A Ga atom (bonded to 4 O; 3.44 Å from the defect) at interstitial H (charge -1; as H on metal; nearest metals In at 2.0 Å, In at 2.0 Å, Zn at 2.6 Å, Zn at 3.0 Å and Ga at 3.2 Å) in a-InGaZnO (In:Ga:Zn = 5:1:3) was studied in HSE06 on r2SCAN geometries (remark: such values missed their lab check; a learned potential made the glass; usually not the lowest form at this charge), where its ⁷¹Ga quadrupole coupling constant (C_Q) equals -7.9 MHz.

Within r2SCAN, a Ga atom (neighbours O at 1.79, 1.85, 1.86 and 1.90 Å; nearest metal In at 2.99 Å; 2.53 Å from the defect) at interstitial H (charge +1; as a hydroxyl; nearest metals Ga at 2.5 Å, In at 2.7 Å, Zn at 2.7 Å, Zn at 2.7 Å and Zn at 2.9 Å) in a-InGaZnO (In:Ga:Zn = 1:1:2) (remark: such values missed their lab check; a learned potential made the glass) is found to have a ⁷¹Ga quadrupole coupling constant (C_Q) of -24.5 MHz and a η (EFG) of 0.64.

Within r2SCAN, a Ga atom (bonded to 4 O; 2.72 Å from the defect) at interstitial H (charge -1; as H on metal; nearest metals Ga at 1.5 Å, Zn at 2.1 Å, Ga at 2.7 Å, Zn at 2.9 Å and Ga at 3.1 Å) in amorphous gallium zinc oxide with an atomic Ga:Zn ratio of 1:1 (remark: such values missed their lab check; a learned potential made the glass; usually not the lowest form at this charge; includes a lasting rearrangement of the glass; the sign means little, as η is near 1) is found to have a ⁷¹Ga quadrupole coupling constant (C_Q) of -11.5 MHz and a η (EFG) of 0.93.

Within LAK on r2SCAN geometries, a Ga atom (bonded to 4 O; 3.18 Å from the defect) at interstitial H (charge +1; as a hydroxyl; nearest metals Ga at 2.4 Å, Zn at 2.5 Å, Ga at 3.0 Å, Ga at 3.1 Å and Ga at 3.2 Å) in amorphous gallium zinc oxide with an atomic Ga:Zn ratio of 5:1 (remark: such values missed their lab check; a learned potential made the glass) is found to have a ⁷¹Ga quadrupole coupling constant (C_Q) of 22.4 MHz.

Within LAK on r2SCAN geometries, a Ga atom (bonded to 4 O; 3.12 Å from the defect) at interstitial H (charge +1; as a hydroxyl; nearest metals Ga at 2.5 Å, Ga at 2.5 Å, Ga at 2.8 Å, Ga at 2.8 Å and In at 3.0 Å) in a-InGaZnO (In:Ga:Zn = 1:4:1) (remark: such values missed their lab check; a learned potential made the glass) is found to have a ⁷¹Ga quadrupole coupling constant (C_Q) of 5.0 MHz.

A Ga atom (bonded to 4 O at 1.82 to 1.88 Å) in a-InGaZnO (In:Ga:Zn = 4:1:1) (defect-free quenched configuration #5) was studied in LAK on r2SCAN geometries (remark: such values missed their lab check; a learned potential made the glass), where its ⁷¹Ga quadrupole coupling constant (C_Q) equals 15.0 MHz.

Within r2SCAN, a Ga atom (bonded to 5 O; 3.11 Å from the defect) at an O vacancy (charge 0; the missing O was bonded to 3 Ga; nearest metals Ga at 1.4 Å, Ga at 1.7 Å, Ga at 2.8 Å, Ga at 3.1 Å and Ga at 3.3 Å) in amorphous indium gallium oxide with an atomic In:Ga ratio of 1:5 (remark: such values missed their lab check; a learned potential made the glass; includes a lasting rearrangement of the glass) is found to have a ⁷¹Ga quadrupole coupling constant (C_Q) of 8.8 MHz and a η (EFG) of 0.54.

Within HSE06 on r2SCAN geometries, a Ga atom (bonded to 5 O; 3.73 Å from the defect) at interstitial H (charge +1; as a hydroxyl; nearest metals Ga at 2.4 Å, In at 2.6 Å, In at 2.7 Å, In at 2.9 Å and Ga at 3.1 Å) in amorphous indium gallium oxide with an atomic In:Ga ratio of 1:2 (remark: such values missed their lab check; a learned potential made the glass; the sign means little, as η is near 1) is found to have a ⁷¹Ga quadrupole coupling constant (C_Q) of -16.4 MHz.

Within LAK on r2SCAN geometries, a Ga atom (bonded to 5 O; 3.42 Å from the defect) at an O vacancy holding two H (charge 0; as two H on metals; the missing O was bonded to 2 Ga and 2 Zn; nearest metals Ga at 2.2 Å, Ga at 2.4 Å, Zn at 2.5 Å, Zn at 2.6 Å and Ga at 3.6 Å) in amorphous gallium zinc oxide with an atomic Ga:Zn ratio of 2:1 (remark: such values missed their lab check; a learned potential made the glass) is found to have a ⁷¹Ga quadrupole coupling constant (C_Q) of -14.7 MHz.

Within r2SCAN, a Ga atom (bonded to 4 O; 3.96 Å from the defect) at interstitial H (charge +1; as a hydroxyl; nearest metals Ga at 2.2 Å, In at 2.6 Å, In at 2.6 Å, In at 2.7 Å and In at 2.7 Å) in amorphous In-Ga oxide (In:Ga = 3:1) (remark: such values missed their lab check; a learned potential made the glass) is found to have a ⁷¹Ga quadrupole coupling constant (C_Q) of -14.4 MHz and a η (EFG) of 0.89.

Within r2SCAN, a Ga atom (with a share of the trapped electrons; neighbours O at 1.88, 1.88 and 1.95 Å; nearest metal Ga at 2.43 Å; 2.11 Å from the defect) at an O vacancy holding one H (charge -1; as H on metal; the missing O was bonded to 1 Ga and 3 Zn; nearest metals Zn at 1.9 Å, Zn at 2.0 Å, Ga at 2.1 Å, Zn at 2.7 Å and Ga at 2.8 Å) in a-InGaZnO (In:Ga:Zn = 1:3:6) (remark: such values missed their lab check; a learned potential made the glass; metals trap two of the electrons, and in HSE06 such forms are almost never as stable as charge +1; the sign means little, as η is near 1) is found to have a ⁷¹Ga quadrupole coupling constant (C_Q) of 30.0 MHz and a η (EFG) of 0.96.

A Ga atom (bonded to 5 O; 3.53 Å from the defect) at an O vacancy holding one H (charge -1; as H on metal; the missing O was bonded to 1 In, 2 Ga and 1 Zn; nearest metals In at 1.6 Å, Ga at 2.0 Å, Ga at 2.1 Å, Zn at 2.7 Å and Ga at 3.5 Å) in a-InGaZnO (In:Ga:Zn = 2:3:1) was studied in HSE06 on r2SCAN geometries (remark: such values missed their lab check; a learned potential made the glass; it may ionize in a larger cell; metals trap two of the electrons, and in HSE06 such forms are almost never as stable as charge +1), where its ⁷¹Ga quadrupole coupling constant (C_Q) equals 8.8 MHz.